DFT results

PCl3 adsorbed on Si(100)-(2×1):Cl with one Cl per dimer atom (1.18 nm² cell) was studied in r²SCAN+rVV10, where its shortest distance from the molecule's P to the surface's Cl equals 3.54 Å.